Computed values

## wurtzite AlN (P6$_{3}$mc), nitrogen–nitrogen defect pair (N$_{\mathrm{i}}$–N$_{\mathrm{i}}$), charge +1, spin 1/2, about C1 symmetry
DD-PBE0 on HSE06 geometries results
net spin on all the Al atoms: 0.07 electrons
net spin on all the N atoms: 0.93 electrons

## α-Al2O3 (R-3c), C on O's site next to Zr on Al's site, charge 0, spin 1/2, about C1 symmetry
r2SCAN on HSE06 geometries results
net spin on all the Al atoms: 0.02 electrons
net spin on all the C atoms: 0.73 electrons
net spin on all the O atoms: 0.17 electrons
net spin on all the Zr atoms: 0.08 electrons